the gas-phase dissociation CoBr(CO)3⁻ → CoBr(CO)2⁻ + CO by ωB97M-V//ωB97X-D3(BJ) (remark: not checked against measurements; spin-contaminated) => energy of dissociation at 0 K 1.03 eV
reaction Ru(CH2CHCHCH)(PhEt)* → Ru(PhEt)* + CH2CHCHCH* on Ru(0001), PhEt: ethylbenzene by r2SCAN+rVV10//rev-vdW-DF2 (remark: this method puts whole depositions too far uphill) => reaction energy relative to isolated adsorbed species, without coadsorbate interactions -0.37 eV
amorphous 3:1:1 indium-gallium-zinc oxide, O atom (bonded to 2 In and 1 Ga; 2.97 Å from the defect) at an O vacancy holding two H (charge +2; as one H on metal and a hydroxyl; the missing O was bonded to 1 In and 3 Zn; nearest metals In at 2.0 Å, Zn at 2.1 Å, Zn at 2.3 Å, Zn at 2.8 Å and Zn at 3.1 Å) by LAK on r2SCAN geometries (remark: such values missed their lab check; a learned potential made the glass) => oxygen-17 quadrupolar coupling C_Q 2.96 MHz
adsorbate cyclo[CH₂CH₂CH₂CH₂CH₂] on an Al₃Sc(111) slab with Al and Sc both in the terminating layer by rev-vdW-DF2 => d_min(C–Sc), adsorbate C to surface Sc 2.81 Å, d_max(C-C) within the adsorbate 1.55 Å
ZrPdGe [Pnma, #62], r2SCAN structure, axes b < a < c by PBEsol (remark: its Fermi surface is small, so slight doping could change this greatly) => specific Sharvin conductance, (001) plane 0.0416 ×10¹⁵ S/m², specific Sharvin conductance, (100) plane 0.0411 ×10¹⁵ S/m², specific Sharvin conductance, (010) plane 0.0556 ×10¹⁵ S/m², specific Sharvin conductance, (110) plane 0.0541 ×10¹⁵ S/m², specific Sharvin conductance, (101) plane 0.0418 ×10¹⁵ S/m², specific Sharvin conductance, (011) plane 0.0534 ×10¹⁵ S/m²
aqueous conversion of [Ba(OH)(H2O)7]⁺ (distorted dodecahedral, singlet) to [Ba(OH)(H2O)5]⁺ (octahedral, singlet), balanced by liquid water by PBE0-D3(BJ)/SMD//B3LYP-D4 with no outer waters (remark: not checked against measurements) => change in standard Gibbs free energy at 25 °C 5.0 kJ mol⁻¹
otherwise clean Si(001)-2×1, with its top layer of Ge, reaction BH* → B* + H* (decomposition of an adsorbed fragment; the group's H moves to a surface Ge atom that is three or more bonds from its site) bridging neighbouring atoms of two dimers in one row (Ge and Ge), 2.36 nm² cell by RPBE//r2SCAN+rVV10 (remark: not checked against measurements; the reference surface relaxed to a lower form; the surface rearranged as it relaxed) => reaction energy for forming the product at the most favorable site found 0.85 eV
2×1-reconstructed Si(001), otherwise H-terminated, reaction SiHCl3(g) → SiHCl2* + Cl* (dissociative adsorption) at neighbouring atoms of two dimers in one row (bare Si and bare Si), 2.36 nm² cell by r2SCAN+rVV10 => R(Si-Si) in the transition-state geometry, new bond 2.77 Å, transition-state interatomic distance of the Cl–Si bond made in the reaction 3.41 Å, TS bond length of the Si–Cl bond that is cleaved 2.09 Å, lower bound on the imaginary frequency of the transition state 52 cm-1
vacant oxygen site to which H and F have been added near the boundary between an amorphous SiO₂ film and the underlying amorphous InGaZnO₄ (model #2), 1.7 Å into the amorphous SiO2 from interface 1 by r2SCAN (remark: one site in one model; includes a wider rearrangement of the stack; the defect moves or rebonds away from this site; not checked against measurements) => passivation energy relative to H₂ and F₂ molecular reservoirs (negative = exothermic), EF at midgap of amorphous InGaZnO₄ -4.96 eV, passivation reaction energy (negative if exothermic) from HF (Fermi level at mid-gap of amorphous InGaZnO4) -2.14 eV
the reaction C2H6* → 2 CH3* on Si-terminated IrSi(011) (axes b < a < c) by harmonic transition-state theory on optB88-vdW//rev-vdW-DF2 (remark: the same calculation in rev-vdW-DF2 missed its lab check on barriers) => 200 °C forward rate constant, log10(k/s⁻¹) -9.7, 300 °C forward rate constant, log10(k/s⁻¹) -5.8, 400 °C forward rate constant, log10(k/s⁻¹) -3.0, common logarithm of the rate constant of the back reaction in s⁻¹ per site, at 300 °C and unit coverages -13.0, log10 of the reactive sticking coefficient at 300 °C -17.1
La–Gd co-doped polar o-phase HfO₂ (Pca2_1) with La on 3.12% and Gd on 3.12% of cation sites, compensated by vacancies on 1.56% of O sites, stress-free, one quasi-random Hf30LaGdO63 cell, uniform polarization reversal with the polar and spacer layers swapping roles by r2SCAN (remark: not checked against measurements) => ΔE(reversed − initial), same dopant site occupancy 16.4 meV per formula unit, Ps = ΔP/2 along the c axis 46.3 μC cm⁻²
cleavage of hydrogen from surface-bound CH₃N, with CH₂N and H both staying adsorbed, on NbSi₂(10-12) terminated by silicon by optB88-vdW//rev-vdW-DF2 (remark: the same calculation in rev-vdW-DF2 missed its lab check; the surface itself rearranges) => energy barrier for the surface reaction from the adsorbed initial state 0.96 eV
the gas-phase reaction Ti(C5Me5)(OMe)3 + H2 → Ti(C5Me5)H(OMe)2 + MeOH by PBE0-D3(BJ) (remark: not checked against measurements) => ΔH_rxn at 298 K 112.2 kJ mol⁻¹, entropy of reaction at 298 K and 1 bar 49 J/(mol K)
gas-phase dissociation MoOCl(OiPr)⁻ → MoO(OiPr) + Cl⁻ by ωB97M-V//ωB97X-D3(BJ) (remark: not checked against measurements) => energy of dissociation at 0 K 2.38 eV
amorphous gallium-zinc oxide (5:1 Ga:Zn), Ga atom (bonded to 5 O at 1.84 to 2.22 Å), defect-free, quenched sample 1 by LAK on r2SCAN geometries (remark: such values missed their lab check; a learned potential made the glass) => C_Q (e²qQ/h) of ⁷¹Ga 25.9 MHz
carbon atom replacing sulfur in a free-standing GaS monolayer by HSE06 (remark: a lower bound, as the guest's own compounds aren't counted; not checked against measurements) => formation energy of the neutral defect under Ga-rich conditions, with C from graphite 2.93 eV, formation energy of the neutral defect under S-rich conditions, with C from graphite 4.48 eV
Ga₂O₃ [C2/m, #12], β-gallia-type structure, axes b < c < a, β = 104°, in uniaxial strain normal to (100), lateral lattice held by r2SCAN => lowest phonon frequency at 6% tensile strain (small-supercell wavevectors, translational modes excluded, negative if imaginary) 3.18 THz, lowest phonon frequency at 7.5% tensile strain (small-supercell wavevectors, translational modes excluded, negative if imaginary) 2.92 THz
electron-impact fragmentation of TaCl₄Br gas into the cation TaCl₃Br⁺ and the atomic anion Cl⁻ by r2SCAN-D4//ωB97X-D3(BJ) (remark: not checked against measurements) => thermochemical threshold Eth(0 K) 7.13 eV
an O vacancy with added 2 H near the interface of amorphous Al2O3 on bixbyite In2O3(001), 0.0 Å into the bixbyite In2O3 from interface 1 by TASK (remark: one site in one model; a metastable level in HSE06; the passivant doesn't stay bonded at the defect; a nearby site is lower; a lower state of another sort isn't counted; its depth differs with its charge; the same calculation in HSE06 missed its lab check) => thermodynamic charge transition level ε(+4/+3) above the valence-band maximum of bixbyite In₂O₃ 1.73 eV
the reaction Ru(cyclo[CH2CHCHCHCHCH])(CO)3* → Ru(CO)3* + cyclo[CH2CHCHCHCHCH]* on Al-terminated RuAl(100) by rev-vdW-DF2 (remark: this method puts whole depositions too far uphill) => reaction energy relative to isolated adsorbed species, without coadsorbate interactions -1.98 eV
gas-phase reaction CoCl2(AsH3) → CoCl2 + AsH3 by CCSD(T)//PBE0-D3(BJ) => bond dissociation enthalpy, ΔH_298 44.6 kJ mol⁻¹
surface dissociation of adsorbed Cl₂ to 2 adsorbed Cl atoms on the silicon-terminated (111) facet of NiSi₂ by rev-vdW-DF2 (remark: this method missed its lab check; no saddle, as the path falls straight to the products; a reactant or product has no intact minimum) => E_max(proposed path) − E(gas-phase reactant) -0.68 eV
an adatom of Bi on free-standing monolayer InSe by dielectric-dependent range-separated hybrid r2SCAN (remark: such values missed their lab check) => (+/0) thermodynamic transition level above the valence band edge 1.65 eV, (+/0) thermodynamic transition level below the conduction band edge 1.53 eV, Fermi-level position of the +1/0 charge-state transition, with the vacuum level as zero -5.30 eV
MnP-type NiSi [Pnma], In on Si's site by RPBE (remark: not checked against measurements) => lowest eigenvalue of the elastic dipole tensor (positive for lattice expansion) 8.6 eV, median of the three elastic dipole tensor eigenvalues (positive when the crystal tends to expand) 9.4 eV, largest principal value of the elastic dipole tensor (positive for lattice expansion) 11.4 eV